1. Sr2HCl2F [P4/nmm]: HSE calculated VBM–CBM gap 5.26 eV